DFT results

According to HSE06, the (110) face of tetragonal aluminium sulfide (half a layer of Al3S6 termination above Al, from the bulk band edges) has an ionisation energy of 6.89 eV.
At the r²SCAN level, the (001) face of AuCoBa2N (P4/mmm, No. 123) (half a layer of CoAu termination above Ba2N) shows a WF of 3.38 eV.
At the r2SCAN with HSE06 band edges level, a Sn atom occupying a Sb lattice site (Sn_Sb) in half-Heusler PtTmSb (growth conditions giving the lowest defect formation energy) (remark: Its formation energy is below zero at every Fermi level, so either the crystal takes up this defect in bulk, or a competing phase that would limit it isn't listed) shows a ΔEf(q = 0) with the Fermi energy at the VBM of -0.18 eV and a ΔEf(q = -1) with the Fermi energy at the VBM of -0.17 eV.
At the r²SCAN level, a neutral Sr vacancy (V_Sr) in Sr4BaO5 (C2/m, No. 12) (Sr-rich chemical potentials, position 4i, (x, y, z) = (0.2, 0, 0.8)) shows an E_f (unrelaxed) of 9.19 eV and a ΔM_net of 2 Bohr magnetons.
At the HSE06 level, tungsten(VI) dichloride dioxide (Pmc2_1, No. 26) shows a calculated monolayer band gap of 3.27 eV.
At the HSE06 level, Ga on In's site next to a vacancy of In in bixbyite In2O3 (Ia-3) shows an E_bind for Ga_In[0] + V_In[0] → (Ga_In–V_In)[0] (positive means attraction) of 0.42 eV, an E_bind for Ga_In[0] + V_In[1−] → (Ga_In–V_In)[1−] (positive means attraction) of 0.35 eV and an E_bind for Ga_In[0] + V_In[3−] → (Ga_In–V_In)[3−] (positive means attraction) of 0.01 eV.
At the PBE0 level, a C–vacancy defect pair (C_Si–V_Si) in α-quartz silicon dioxide (P3_221, No. 154) (remark: C_Si–v_Si(0) may not be converged; the host may rearrange around C_Si–v_Si(-1); C_Si–v_Si can rearrange into a lower defect) shows a (0/1−) level relative to the valence band maximum of 4.32 eV.
According to r²SCAN, the (100) face of Pd4Sc5Si6 (Immm, No. 71) (Pd4Sc5Si6 termination above Pd4Sc5Si6) has an outward relaxation of surface Pd atoms relative to the slab center of -0.12 Å and an outward relaxation of surface Si atoms relative to the slab center of 0.06 Å.
At the HSE06 level, a Li–Li defect pair (Li_Zn–Li_i) in zinc(II) oxide (remark: Li_Zn probably holds its hole too weakly here) shows an E_bind for Fermi level in the middle of the gap (positive means attraction) of 0.86 eV and an E_bind for Fermi level at the conduction band minimum (positive means attraction) of 0.86 eV.
At the r²SCAN level, the (10-11) face of MAX-phase InZr2N (In termination above Zr) shows a WF of 3.68 eV.
According to r²SCAN, the (2-21) face of sodium orthostannate (P-1, No. 2) (NaO (out of Na4SnO4) termination above Na3SnO3 (out of Na4SnO4) and Na4SnO4) has an outward relaxation of surface O atoms relative to the slab center of -0.07 Å.
According to r²SCAN, the (010) face of Ti2Mg2BaO7 (Imm2, No. 44) (TiO2 termination above O, from the bulk band edges) has an E_vac − E_CBM of 3.18 eV.
At the r2SCAN with HSE06 band edges level, a F vacancy (V_F) in Zr2BaF10 (C2/c, No. 15) (Wyckoff site 8f, x = 0.15, y = 0.21, z = 0.07, optimal growth conditions for forming this defect) shows a formation energy (EF = Eg/2) of -2.08 eV.
According to r2SCAN+rVV10 with HSE06 band edges, a Sr atom occupying an Ac lattice site (Sr_Ac) in actinium trichloride (P6_3/m, No. 176) (remark: further charges may be stable) has a zero-phonon energy for electron capture at a centre of charge 0 of 4.96 eV, a relaxation energy for electron capture in charge state 0 of 1.74 eV, a mean energy of the phonons coupled to electron capture by a center of charge 0 of 25 meV, a HR factor S, lower limit (e⁻ capture, charge state 0) of 69.7, a classical nonradiative multiphonon (NMP) barrier for electron capture in charge state 0 of 1.49 eV and an Eem (radiative e⁻ capture, initial charge 0) of 3.22 eV.
According to HSE06, an Al–B defect pair (Al_Mg–B_Mg) in magnesia (remark: Al_Mg–B_Mg can rearrange into a lower defect; shallow levels aren't counted) has a most positive stable charge state of 2 e.
According to HSE06, the (001) face of Sn2MgO3 (Pnma, No. 62) (O termination above MgSn, from the bulk band edges) has an ionisation energy of 4.54 eV.